First-principles data

harmonic transition-state theory on RPBE//rev-vdW-DF2 run on CH3CH(CH3)CH3* dissociation to CH3C(CH3)CH3* + H* at the (10-15) surface of ruthenium finished: log10 of the backward rate constant in s⁻¹ (300 °C, per site at unit coverages) = 6.9, log10 of the reaction probability per collision from the gas (300 °C) = -10.5
harmonic transition-state theory on r2SCAN+rVV10//rev-vdW-DF2 run on Al(N(CH3)2) dissociation to Al + N(CH3)2 (all species adsorbed on Mo(321)) (remark: the same calculation in rev-vdW-DF2 missed its lab check on barriers) finished: log10 of the forward rate constant in s⁻¹ (200 °C) = 6.7, log10 of the forward rate constant in s⁻¹ (300 °C) = 7.9, log10 of the forward rate constant in s⁻¹ (400 °C) = 8.7, log10 of the backward rate constant in s⁻¹ (300 °C, per site at unit coverages) = 3.5
scalar-relativistic r2SCAN run on an isolated pair of neutral Ag and Ba atoms, lowest electronic state found, spin-unrestricted finished: expectation value of S² (1.4 Å apart) = 0.77, expectation value of S² (1.5 Å apart) = 0.76, expectation value of S² (1.6 Å apart) = 0.76, expectation value of S² (1.8 Å apart) = 0.76, expectation value of S² (2 Å apart) = 0.75, expectation value of S² (2.2 Å apart) = 0.75
DFT-PBEsol run on (2×1)-reconstructed Si(100) surface with each dimer atom capped by a single H, band of the Si-H stretch of SiH bonded to three Si (3 modes per cell) at the reacting site before the step Si-H* + Si(nPr)Cl3 → Si-Si(nPr)Cl2* + HCl, 1.2 nm² cell finished: mean length of the stretching bonds = 1.506 Å
optB88-vdW//rev-vdW-DF2 run on SiC adsorbed on Al-terminated θ-CuAl2(001) (remark: the same calculation in rev-vdW-DF2 missed its lab check) finished: formation energy (against CH4(g), SiH4(g) and H2(g)) = 1.85 eV
r2SCAN+rVV10 run on (10-14) MgCl2, reaction Mg* + Cl* + CF3COOH(g) → Mg(CF3COO)* + HCl(g) at a top Mg atom (originally bonded to 5 Cl), 1.56 nm² cell (remark: not checked against measurements) finished: reaction energy of the ligand's uptake = -0.23 eV
LC-ωPBE-D3(BJ)/SMD//B3LYP-D4 run on aqueous wet-etch step in which HF breaks the Ge-H bond of GeH(GeH3)2-H (a cluster model for germanium), 2 further explicit waters, etchant at 1 mol/L, direct path with no adduct (remark: this method missed its lab check) finished: Gibbs energy of the reactant complex relative to the separated reactants (25 °C) = 24.9 kJ/mol, Gibbs energy of the transition state relative to the separated reactants (Ge-F forms, Ge-H breaks and H transfer, 25 °C) = 156.5 kJ/mol, Gibbs energy of the product complex relative to the separated reactants (25 °C) = 23.4 kJ/mol
DFT-PBEsol run on supported Cu_4 cluster on bare β-phase Si3N4(0001), unreacted with the surface (remark: the same calculation in r2SCAN+rVV10 missed its lab check; the surface is metastable, as it has a lower form) finished: energy of the heaped or upright form less the flat-lying form = 0.58 eV
r2SCAN+rVV10 run on a free-standing (0001) film of 8 cation layers cut from α (corundum, R-3c) Al2O3, indexed on a 4.8 × 4.8 × 13.0 Å cell, at +2% biaxial strain, bare (remark: not checked against measurements) finished: mean cation Bader charge in cation layer 1 (counted from the surface, mean of both faces) = 2.49 e, mean cation Bader charge in cation layer 2 (counted from the surface, mean of both faces) = 2.52 e, mean cation Bader charge in cation layer 3 (counted from the surface, mean of both faces) = 2.52 e, mean cation Bader charge in cation layer 4 (counted from the surface, mean of both faces) = 2.52 e
DFT-r2SCAN run on anatase (titanium(IV) oxide), B incorporated on the Ti sublattice (B_Ti) (remark: this charge state isn't settled) finished: local moment on the B atom (charge +2, in its PAW sphere) = 0.00 μB
a collision-limit estimate on ωB97M(2)//PBE0-D3(BJ) with Lindemann falloff run on gas-phase reaction CH3CH2CH2CH3 → 2 C2H5 (remark: not checked against measurements) finished: log10 of an upper bound on the rate constant in s⁻¹ (300 °C, in 100 Pa of N2) = -13.3
HISS run on H_O (one H on an O site) in amorphous In-Sn-Zn oxide with In:Sn:Zn = 3:1:2, mean over sites (remark: a learned potential made the glass; not checked against measurements; in r2SCAN it would probably ionise first at some sites) finished: lowest single-hop barrier (charge +1, from H on metal to a hydroxyl) = 1.38 eV, lowest single-hop barrier (charge +1, H moves among the metals) = 1.61 eV